DFT results

PBEsol ΔSCF on r2SCAN+rVV10 geometries predicts that a C atom (bonded to H, O and 2 C) of intact adsorbed iPrOH on bare amorphous InGaZnO4 (coverage 0.86 per nm²) (remark: its lab check passed, but had no case like this; one small patch, and a learned potential made the glass) has a core-level C 1s binding energy (from the vacuum level of the adsorbate-free surface, calibrated to one measured line) of 292.54 eV.
transition-state theory on optB88-vdW//r2SCAN+rVV10 gives tetrakis(dimethylamido)molybdenum adsorbed on a full inhibitor layer of bis(dimethylamino)dimethylsilane (bound by SiMe2(NMe2)2 → SiC4H12N* + C2H6N*; 1.3 per nm²), less one molecule per cell, on clean (110) surface of tungsten (surface cell area 1.48 nm²) (remark: not checked against measurements; the inhibitors move aside, over an unknown barrier; with estimated vibrations) a Arrhenius activation energy of molecular desorption (250 °C) of 2.69 eV, a log10 of the rate constant of molecular desorption in s⁻¹ (150 °C) of -8.9, a log10 of the rate constant of molecular desorption in s⁻¹ (250 °C) of -2.8 and a log10 of the rate constant of molecular desorption in s⁻¹ (350 °C) of 1.4.
RPBE//r2SCAN+rVV10 predicts that the etch step (*Si)2(*SiCl)Si• + F2(g) → (*Si)2(*SiCl)SiF + F(g) (the dangling bond taking F from F2) on dimer-reconstructed Si(100)-(2×1) surface with each dimer atom capped by one Cl (1.18 nm² supercell) (remark: not checked against measurements; other bonds change too) has a reaction energy (from the separated reactants to the separated products) of -3.56 eV.
transition-state theory on HSE06-D3(BJ)//r2SCAN+rVV10 gives diethylzinc adsorbed on a full inhibitor layer of (dimethylamino)trimethylsilane (bound by SiMe3(NMe2) + H* → SiC3H9* + C2H7N; 2.8 per nm²) on amorphous SiO2 with 4.1 OH/nm² (cell footprint 1.45 nm², gas pressure set to 10 Pa) (remark: not checked against measurements; one patch of a glass that a learned potential made; the slab has a lower form; with estimated vibrations) a log10 of the equilibrium fractional coverage by the intact molecule, ignoring reactions (250 °C) of -8.1.
scalar-relativistic r2SCAN predicts that an isolated pair of neutral Fe and Rh atoms (lowest electronic state found) has an energy of the next electron configuration found above the lowest (0.35 Å apart) of 0.69 eV, an energy of the next electron configuration found above the lowest (0.6 Å apart) of 0.16 eV, an energy of the next electron configuration found above the lowest (0.7 Å apart) of 0.42 eV, an energy of the next electron configuration found above the lowest (0.8 Å apart) of 0.42 eV, an energy of the next electron configuration found above the lowest (0.9 Å apart) of 0.07 eV and an energy of the next electron configuration found above the lowest (1 Å apart) of 0.12 eV.
harmonic transition-state theory on rev-vdW-DF2 predicts that the bond-scission step SiI2N(C(CH3)(NCH(CH3)2))(CH(CH3)2)(ad) → I(ad) + SiIN(C(CH3)(NCH(CH3)2))(CH(CH3)2)(ad) on the Si-terminated (111) facet of NiSi2 (remark: this method missed its lab check on barriers) has a log10 of the forward rate constant in s⁻¹ (200 °C) of 9.5, a log10 of the forward rate constant in s⁻¹ (300 °C) of 10.1, a log10 of the forward rate constant in s⁻¹ (400 °C) of 10.4 and a log10 of the backward rate constant in s⁻¹ (300 °C, per site at unit coverages) of 5.1.
r2SCAN-D4//ωB97X-D3(BJ) gives the gas-phase oxidative addition RhCl(CO)2 + SiH2Cl2 → Rh(SiH2Cl)Cl2(CO)2 (remark: the same calculation in ωB97M-V missed its lab check on activation energies) an activation enthalpy at 298 K (from separated reactants, singlet path) of -33.7 kJ/mol.
HSE predicts that Pb at the Si position in α-Si3N4 (6c Wyckoff site, 4 N neighbors, mean distance 1.74 Å) (remark: spin-orbit coupling matters here, and is left out; the host's gap may be too narrow) has a transition level above valence band (0/-2) of 3.36 eV and a transition level below conduction band (0/-2) of 2.77 eV.
ωB97M-V/SMD//B3LYP-D4 predicts that the aqueous cleavage of the B-N bond of B(NH2)(OH)-NHB(NH2)2 (a cluster model of boron nitride) by F⁻ (3 extra explicit H2O, [etchant] = 1 M, associative pathway) (remark: this method missed its lab check) has a Gibbs energy barrier at 25 °C (largest rise from the reactants or any minimum reached first) of 93.7 kJ/mol, a log10 of the Eyring rate per bond in s⁻¹ (25 °C, 1 mol/L of etchant) of -3.6 and a log10 of the second-order Eyring rate constant per bond in L mol⁻¹ s⁻¹ (25 °C, dilute limit) of -3.6.
RPBE//rev-vdW-DF2 predicts that adsorbed cyclo-CH2CH2CH2CH2CH2CH2 on the (10-15) surface of ruthenium (remark: the same calculation in rev-vdW-DF2 missed its lab check) has an adsorption energy (negative if bound) of 0.26 eV and a formation energy (against CH4(g) and H2(g)) of 4.98 eV.
RPBE//r2SCAN+rVV10 predicts that the reaction N (adatom) + Ge (top layer) → N (top layer) + Ge (adatom) (an adatom's exchange into the top layer) on clean Si(001)-(2×1) surface with Ge as the topmost atomic layer (2.36 nm² supercell) (remark: not checked against measurements) has an activation barrier of 0.31 eV, a reverse barrier of 1.13 eV and an overall barrier (largest rise from any state to a later one) of 0.38 eV.
r2SCAN+rVV10 gives aniline adsorbed on Mo(110), with half a layer of O in threefold hollows (2×1) (molecular adsorption, coverage 0.89 nm⁻²) (remark: not checked against measurements) an adsorption energy (negative if bound) of -1.38 eV.
r²SCAN predicts that S solute at the Cu Σ5(310)[001] STGB (fcc) (solute in place of Cu, solute density per area 4.95 nm⁻²) (remark: the solute changed the boundary's structure) has a shortest S-Cu distance of 2.27 Å, a Bader charge of the S solute of -0.80 e and an expansion normal to the boundary, relative to the clean one of 0.16 Å.
PBE0-D3(BJ)//ωB97X-D3(BJ) predicts that gas-phase ligand exchange between MoO2Br2 and AlH(CH3)2 to form MoH(O)2Br and Al(CH3)2Br (remark: not checked against measurements) has a reaction enthalpy at 298 K of -35.1 kJ/mol.
transition-state theory on ωB97M-V//r2SCAN+rVV10 gives the reaction O-H* + Hf(OiPr)4 → O-Hf(OiPr)3* + iPrOH (Hf(OiPr)4 = tetraisopropoxohafnium) on amorphous WO3 slab with a surface OH density of 4.1 per nm², modeling the native oxide on tungsten (cell footprint 1.46 nm², gas pressure set to 10 Pa) (remark: r2SCAN+rVV10 missed its lab check on sticking probabilities; an upper limit; no saddle was found; one patch of a glass that a learned potential made) a log10 of the reaction probability per collision (250 °C) of 0.0.
harmonic transition-state theory on rev-vdW-DF2 gives the elementary step CH3CHCH* + * → CH2CHCH* + H* on C54-TiSi2(111) with Si termination (remark: this method missed its lab check on barriers) a log10 of the forward rate constant in s⁻¹ (200 °C) of 0.6, a log10 of the forward rate constant in s⁻¹ (300 °C) of 2.7, a log10 of the forward rate constant in s⁻¹ (400 °C) of 4.2 and a log10 of the backward rate constant in s⁻¹ (300 °C, per site at unit coverages) of 3.6.